First-principles data

transition-state theory on rev-vdW-DF2//r²SCAN+rVV10 run on amorphous Ta2O5 with 4.7 OH per nm², MoF6 adsorbed, 1.27 nm² cell (remark: not checked against measurements; includes a surface proton's move; one patch of a glass that a learned potential made; the slab has a lower form) finished: kB T² d ln k_des/dT for molecular desorption at 250 °C = 1.24 eV, log10(k_des/s⁻¹) for molecular desorption at 150 °C = 3.1, log10(k_des/s⁻¹) for molecular desorption at 250 °C = 6.0, log10(k_des/s⁻¹) for molecular desorption at 350 °C = 7.9, log10(k_des/s⁻¹) for molecular desorption at 450 °C = 9.3
transition-state theory on ωB97M-V//r²SCAN+rVV10 run on SiOCH, modeled as methylated amorphous SiO2 with 2.8 Si-CH3 and 1.4 OH per nm², B2H6 adsorbed, 1.45 nm² cell (remark: not checked against measurements; one patch of a glass that a learned potential made; the slab may have a lower form) finished: kB T² d ln k_des/dT for molecular desorption at 250 °C = 0.33 eV, log10(k_des/s⁻¹) for molecular desorption at 150 °C = 10.8, log10(k_des/s⁻¹) for molecular desorption at 250 °C = 11.6, log10(k_des/s⁻¹) for molecular desorption at 350 °C = 12.1, log10(k_des/s⁻¹) for molecular desorption at 450 °C = 12.4
transition-state theory on optB88-vdW//r²SCAN+rVV10 run on AlN(0001), with NH2 on three in four of the top Al atoms and NH3 on the rest, bis(cyclopentadienyl)dihydridomolybdenum adsorbed, 1.00 nm² cell (remark: not checked against measurements; the polar slab has an unscreened field) finished: kB T² d ln k_des/dT for molecular desorption at 250 °C = 0.69 eV, log10(k_des/s⁻¹) for molecular desorption at 150 °C = 8.7, log10(k_des/s⁻¹) for molecular desorption at 250 °C = 10.3, log10(k_des/s⁻¹) for molecular desorption at 350 °C = 11.3, log10(k_des/s⁻¹) for molecular desorption at 450 °C = 12.1
transition-state theory on optB88-vdW//r²SCAN+rVV10 run on a-Si3N4 surface bearing 4.3 NH2 groups and 4.3 NH groups per nm², H2 adsorbed on a full inhibitor layer of HCOOH (bound by HCOOH + NH2* → CHO2* + NH3; 4.3 per nm²), 1.16 nm² cell (remark: r2SCAN+rVV10 missed its lab check on layers' densities and losses; one patch of a glass that a learned potential made; the slab has a lower form) finished: kB T² d ln k_des/dT for molecular desorption at 250 °C = 0.04 eV, log10(k_des/s⁻¹) for molecular desorption at 150 °C = 12.6, log10(k_des/s⁻¹) for molecular desorption at 250 °C = 12.7, log10(k_des/s⁻¹) for molecular desorption at 350 °C = 12.8, log10(k_des/s⁻¹) for molecular desorption at 450 °C = 12.8